Calculated properties

1. RhAl (space group Pm-3m, No. 221), vacancy-assisted cadmium migration, on the Rh sublattice, in a pair with one Rh vacancy: r²SCAN Bader charge of Cd in the lowest-energy configuration -0.50 e, μ(Cd) in the lowest-energy state 0 μB, defect-induced volume change upon relaxation, lowest-energy state 3.7 Å3, d_min(Cd-Al) in the lowest-energy configuration 2.68 Å, d_min(Cd-Rh) in the lowest-energy configuration 2.94 Å
2. AlN(0001) with three F for every four top Al atoms, recoil ejection of F from the surface, one trajectory with 8.005 eV imparted along the outward normal to F lying 0.49 Å below the uppermost atom and held to the surface by 2 F-Al bonds, 1.00 nm² surface cell at 0 K: r2SCAN molecular dynamics (remark: the fragment may still share charge with the slab where its flight was stopped) normal component of the F kinetic energy after 6.11 fs 6.94 eV, normal component of the F kinetic energy after 12.93 fs 5.18 eV, normal component of the F kinetic energy after 19.49 fs 3.91 eV, normal component of the F kinetic energy after 28.68 fs 2.79 eV, normal component of the F kinetic energy after 39.5 fs 2.05 eV, normal component of the F kinetic energy after 49.66 fs 1.73 eV
3. the reaction CF3C(O)2CHC(CF3)O* → CF3C(O)2CC(CF3)O* + H* on Ir(100): rev-vdW-DF2 TS C···H distance (bond cleavage) 1.48 Å, absolute value of the transition-state imaginary frequency, frozen slab 755 cm-1, net adsorbate charge at the transition state from Bader analysis -1.53 e, ZPE correction to Ea,fwd -0.15 eV
4. monoclinic HfO2 (space group P21/c), Sc on Hf's site next to interstitial Cu, charge +1, spin 1/2, about C1 symmetry, nucleus: Hf with 7 O at 2.04 to 2.27 Å, 3.76 Å from the atom with the most spin: PBEsol on HSE06 geometries spin density integrated over the atom's Voronoi cell 0.004 electrons
5. hafnon (HfSiO4), interstitial nickel: r2SCAN with HSE06 band edges (remark: a lower state may be missing; less sure for a partly filled d or f shell; an unsure finite-size correction; the host's gap may be too narrow) (+3/+2) charge transition level above the VBM 0.66 eV, (+3/+2) charge transition level below the CBM 6.59 eV
6. alpha-CaF2, diffusion of interstitial lanthanum, path: the lowest for long-range travel, charge +3: GGA-PBEsol (remark: not checked against measurements) migration barrier 2.96 eV, migration volume ΔVm = ∂Em/∂P 16.9 Å3, lowest slope of migration energy vs. tensile biaxial strain in the (001) plane among hop orientations -180 meV/%, dE_m/dε for in-plane biaxial strain, (001) plane (ε > 0 in tension, max. over orientations) -105 meV/%, lowest (signed) strain coefficient of the migration energy among orientations, under uniaxial tension along [110] -55 meV/%, largest (most positive) strain coefficient of the migration energy among orientations, under uniaxial tension along [110] -12 meV/%
7. gas-phase dissociative electron attachment e⁻ + MoCpMe2 → MoMe2⁻ + Cp: CCSD(T)//ωB97X-D3(BJ) (remark: not checked against measurements; a ground state's spin is unsure) thermochemical onset at 0 K 2.82 eV
8. Al,H-codoped polar orthorhombic ZrO2 (Pca2₁) with Al on 6.25% of cation sites and H on 3.12% of anion sites, 0 GPa, one Zr30Al2O62H2 quasirandom supercell, spatially uniform +P to −P switching, tetragonal pathway: r2SCAN+rVV10 mean anion displacement relative to the cations 0.511 Å, path-averaged effective charge of an anion -1.96 e
9. gas-phase ligand-exchange reaction Ti(CH3)Cl3 + SiCl4 → TiCl4 + SiCl3CH3: transition-state theory with Eckart tunneling on r2SCAN-D4//ωB97X-D3(BJ) (remark: not checked against measurements) log10 k at 100 °C (high-pressure limit, k in cm³ molecule⁻¹ s⁻¹) -35.9, log10 k at 200 °C (high-pressure limit, k in cm³ molecule⁻¹ s⁻¹) -31.7, log10 k at 300 °C (high-pressure limit, k in cm³ molecule⁻¹ s⁻¹) -28.9, log10 k at 400 °C (high-pressure limit, k in cm³ molecule⁻¹ s⁻¹) -27.0
10. the reaction Cu(P(CH3)3)(acac)* + H* → Cu(P(CH3)3)* + Hacac* on Al/Cu-terminated θ-CuAl2(101), Hacac: acetylacetone (enol), acac: acetylacetonate: harmonic transition-state theory on rev-vdW-DF2 (remark: this method missed its lab check on barriers; only an estimate, as no saddle converged) log10(kf/s⁻¹) at 200 °C, per site at unit coverages 5.1, log10(kf/s⁻¹) at 300 °C, per site at unit coverages 6.5, log10(kf/s⁻¹) at 400 °C, per site at unit coverages 7.4, lg(k_rev/s⁻¹) at 300 °C, site-normalised, unit coverages 6.8
11. thermal ALD of ScSi on Sc/Si-terminated ScSi(010) (axes c < a < b) from Sc(Me-amd)Cp2, then SiH4, then H2, doses: 10 Pa for 2 s then 100 Pa for 10 s then 100 Pa for 10 s, with 5 s purges, Me-amd: N,N'-dimethylacetamidinate: a mean-field microkinetic model on rev-vdW-DF2 (worse than guessing on published processes) (remark: this model missed its lab check; the model has no silicide that is richer in Si; the precursor already loosens a ligand as it lands; the model has no sink for the precursor's carbon, so any that stays limits growth; saturation is unsure, as dense layers rebuild the surface; no growth of ScSi, with solid SiC favoured; that may be false, as this functional puts deposition too far uphill) net growth per cycle (GPC) of Sc at 100 °C 0.00 atoms/nm², net growth per cycle (GPC) of Sc at 200 °C 0.00 atoms/nm², net growth per cycle (GPC) of Sc at 300 °C 0.00 atoms/nm², net growth per cycle (GPC) of Sc at 400 °C 0.069 atoms/nm²
12. NbAl3 (space group I4/mmm, No. 139), scandium incorporated on the aluminum sublattice, lowest-energy inequivalent site, rich limits bounded by the elemental phases or spontaneous vacancy formation, competing compounds not considered: RPBE on r2SCAN geometries (remark: not checked against measurements) defect formation energy of dissolved Sc, Nb-rich chemical potentials, bulk Sc reference 0.05 eV, defect formation energy of dissolved Sc, Al-rich chemical potentials, bulk Sc reference 0.61 eV
13. Si-H bond oxidation by H2O2 in water (SiGe cluster model SiH(GeH3)(OH)-H), 3 additional explicit water molecules, 1 M etchant, stepwise oxidation: r2SCAN-D4/SMD//B3LYP-D4 (remark: this method missed its lab check; in ωB97M-V/SMD it lies below a neighboring minimum, so is no barrier from that side) G_rel of the 1st TS (Si–O formation with 2-fold H transfer, 25 °C, separated reactants as reference) 57.3 kJ/mol
14. gas-phase dissociation Te(NHMe)(NEtMe) → Te(NEtMe) + NHMe: CCSD(T)//ωB97X-D3(BJ) (remark: not checked against measurements) bond dissociation energy at 0 K 2.05 eV
15. amorphous Ta2O5, reaction Ta-O + CH3OH → Ta-OCH3 + H-O of one molecule with one Ta-O bond, at one 2.03 Å bond picked as typical, with the attacked Ta bonded to 6 O, and the leaving O to 3 Ta at angles of 130° and 135° to the bond: r2SCAN+rVV10 (remark: this method missed its lab check on reaction energies; a learned potential made the glass; other bonds change too; the search is unsure in glasses with a metal; the attacked bond doesn't fully break) Gibbs free energy of reaction at 25 °C with each gas at 1 bar 1.71 eV, Gibbs free energy of reaction at 400 °C with each gas at 1 bar 2.49 eV, Gibbs free energy of reaction at 900 °C with each gas at 1 bar 3.49 eV
16. sapphire (Al2O3), yttrium–zinc defect pair (Y(Al)–Zn(Al)), charge +1, spin 1, about C1 symmetry, nucleus: Al with 6 O at 1.83 to 2.01 Å, 1.89 Å from the atom with the most spin: HSE (remark: the isotropic part lacks core polarization) aluminum-27 A-tensor principal value closest to zero -11.5 MHz, principal ²⁷Al hyperfine coupling of second-largest magnitude -13.0 MHz, largest-magnitude principal value of the ²⁷Al hyperfine tensor -13.6 MHz
17. the reaction MoO2* → MoO* + O* on Si-terminated Mo3Si(110) precovered with 11.8 O per nm², 1.35 nm² cell: RPBE//rev-vdW-DF2 (remark: the layer has a lower arrangement that the search missed; the surface itself rearranges; the layer rearranges into a higher form than its reference, and a lower one may exist) transition-state destabilisation relative to the clean surface, both energies referenced to the gas (positive = less stable) 1.15 eV
18. an O vacancy near the interface of orthorhombic Hf0.5Zr0.5O2(100) on amorphous Al2O3, 5.9 Å into the orthorhombic Hf0.5Zr0.5O2 from interface 1, total charge 0, reaction: among the atoms of the O vacancy + H2, a step that breaks Zr-H and Hf-H and forms Hf-H: r²SCAN (remark: one path at one site in one model; a more direct path may be much lower; a doubtful saddle; no saddle lies above both ends; not checked against measurements) energy at the top of the minimum-energy path relative to the unreacted neutral site and isolated H2 -0.34 eV
19. CdTe, germanium incorporated on the cadmium sublattice, spin-polarized, total moment 1 μB at charge state +1 and 0 μB at charge state 0: HISS (remark: such values missed their lab check) Franck–Condon energy EFC in final charge state +1, from the ground-state geometry of initial charge state 0 0.31 eV, Huang–Rhys factor in charge state +1, starting from the geometry of charge state 0 23, energy of the effective phonon mode at charge +1, 1D configuration coordinate for the +1/0 transition 13 meV, Franck–Condon energy EFC in final charge state 0, from the ground-state geometry of initial charge state +1 0.34 eV, Huang–Rhys factor in charge state 0, starting from the geometry of charge state +1 26, energy of the effective phonon mode at charge 0, 1D configuration coordinate for the +1/0 transition 13 meV
20. amorphous In-Ga-Zn oxide (In:Ga:Zn = 1:4:1), O atom (bonded to 1 In, 2 Ga and 1 Zn; 3.51 Å from the defect) at interstitial H (charge +1; as a hydroxyl; nearest metals Ga at 2.2 Å, Zn at 2.4 Å, Ga at 2.7 Å, In at 2.8 Å and In at 2.9 Å): LAK on r2SCAN geometries (remark: such values missed their lab check; a learned potential made the glass; the sign means little, as η is near 1) nuclear quadrupole coupling constant C_Q of ¹⁷O 1.54 MHz
21. additional gallium atom in the amorphous Si3N4 matrix, net charge +1, mean of the cells: r²SCAN (remark: a learned potential made the glass; an electronic state is unsure) q_Bader(Ga) at the migration saddle 0.87 e
22. the gas-phase ligand exchange AlH(CH3CH(CH3)O)(CH3) + BH3 → AlH2(CH3CH(CH3)O) + BH2CH3: ωB97X-D3(BJ) d(Al-C) for the reacting bond of reactant 1 1.94 Å, BO_Mayer(Al–C) of the reacting bond in reactant 1 1.09, Hirshfeld partial charge on the Al atom of the first reactant 0.58 e, length of the reacting B–H bond in the second reactant 1.20 Å, second-reactant Mayer bond order for the B–H bond that undergoes reaction 0.98, Hirshfeld charge on B in the second reactant 0.18 e
23. polar orthorhombic (Pca21) ZrO2, (101) film at +2% in-plane biaxial strain, single-domain switching, polar and nonpolar (spacer) layers trading places: r²SCAN (remark: the same calculation in r2SCAN+rVV10 missed its lab check; real films switch at far lower fields) intrinsic Ec from the steepest slope of the path (forward) 6.7 MV/cm, backward-switching intrinsic Ec, from the steepest gradient of the energy–polarization path 6.7 MV/cm
24. reaction hfac* → CHC(CF3)O* + CF3CO* on Rh(100), hfac: hexafluoroacetylacetonate: harmonic transition-state theory on optB88-vdW//rev-vdW-DF2 (remark: the same calculation in rev-vdW-DF2 missed its lab check on barriers) log10(k1/s⁻¹), forward step, T = 200 °C 6.7, log10(k1/s⁻¹), forward step, T = 300 °C 7.9, log10(k1/s⁻¹), forward step, T = 400 °C 8.7, lg(k_rev/s⁻¹) at 300 °C, site-normalised, unit coverages 3.0
25. rutile GeO2 (space group P42/mnm, No. 136), gold incorporated on the germanium sublattice, most favourable atomic arrangement for each defect charge: r²SCAN (remark: the supercell may bias an open shell's anisotropy; not checked against measurements) P_min (q = 0), lowest principal value of the elastic dipole tensor Pij (P > 0 for expansion) 9.9 eV, middle principal value of the elastic dipole tensor Pij at q = 0 (positive = expands the crystal) 16.1 eV, largest eigenvalue of the defect force-dipole tensor at charge 0 (positive when the defect expands the lattice) 20.3 eV
26. a-GaZnO (Ga:Zn = 1:1), Ga atom (bonded to 4 O; 3.82 Å from the defect) at an O vacancy (charge 0; the missing O was bonded to 2 Ga and 1 Zn; nearest metals Ga at 1.2 Å, Ga at 1.6 Å, Zn at 2.1 Å, Zn at 2.8 Å and Ga at 3.2 Å): r²SCAN (remark: such values missed their lab check; a learned potential made the glass; the sign means little, as η is near 1) NQCC C_Q for Ga-71 19.9 MHz, EFG asymmetry parameter η 0.92
27. rupture of the Si–N linkage of SiF3–NHSiH3 (a molecular model of silicon nitride) on reaction with the F⁻ ion in water, associative attack at 1 molar etchant, with 4 more water molecules included explicitly: ωB97M-V/SMD//B3LYP-D4 (remark: this method missed its lab check; ωB97M-V's Si-N barriers are far below those from measured etch rates) electronic part (gas phase) of the Gibbs activation barrier at 25 °C 91.8 kJ/mol, solvation part of ΔG_act (continuum model, T = 25 °C) -46.3 kJ/mol, ΔZPE‡ at 25 °C -7.3 kJ/mol, thermal enthalpy contribution to the Gibbs free energy of activation at 25 °C -6.3 kJ/mol, −TΔ‡S (25 °C) 13.9 kJ/mol
28. zircon (ZrSiO4), fluorine–phosphorus defect pair (F(O)–P(Si)), charge 0, atom: F with 2 Zr at 2.08 to 2.22 Å and 2 O at 2.41 to 2.47 Å, part of the defect: HSE06 ΔSCF on r2SCAN geometries (remark: such values missed their lab check, which had only other elements) F 1s core-level binding energy shift relative to substitutional F on the O site in charge state +1 -3.30 eV
29. surface reaction Mo(acac)3(ads) → Mo(acac)2(ads) + acac(ads) on Mo(110) at an initial H coverage of 9.1 nm⁻², 1.75 nm² cell, acac: acetylacetonate: harmonic transition-state theory on optB88-vdW//rev-vdW-DF2 (remark: the same calculation in rev-vdW-DF2 missed its lab check on clean surfaces' barriers; may be too fast, as any rise to the separated fragments isn't counted) log10(k1/s⁻¹), forward step, T = 200 °C 8.3, log10(k1/s⁻¹), forward step, T = 300 °C 9.1, log10(k1/s⁻¹), forward step, T = 400 °C 9.7, base-10 logarithm of the reaction probability per incident gas molecule at 300 °C, if not blocked by the layer 0.0
30. a-GaZnO (Ga:Zn = 1:5), Zn atom (bonded to 4 O; 2.45 Å from the defect) at interstitial H (charge -1; as a hydroxyl; nearest metals Zn at 2.3 Å, Zn at 2.3 Å, Zn at 2.4 Å, Zn at 2.4 Å and Zn at 2.5 Å): HSE06 on r2SCAN geometries (remark: such values missed their lab check; a learned potential made the glass; it may ionize in a larger cell; metals trap two of the electrons, and in HSE06 such forms are almost never as stable as charge +1; includes a lasting rearrangement of the glass) ⁶⁷Zn quadrupolar coupling constant C_Q 11.6 MHz
31. RuTi (space group Pm-3m), Fe migration by the vacancy mechanism, on Ru's site, paired with a vacancy of Ru: optB86b-vdW on r2SCAN geometries μ(Fe) at the transition state 0 μB
32. a-InGaO (In:Ga = 2:1), O atom (bonded to 4 In; to 3 In without the defect; 3.81 Å from the defect) at an O vacancy (charge 0; the missing O was bonded to 4 In; nearest metals In at 1.7 Å, In at 1.9 Å, In at 2.3 Å, In at 2.4 Å and Ga at 3.5 Å): r²SCAN (remark: such values missed their lab check; a learned potential made the glass; it may ionize in a larger cell) nuclear quadrupole coupling constant C_Q of ¹⁷O 3.61 MHz, EFG asymmetry parameter η 0.51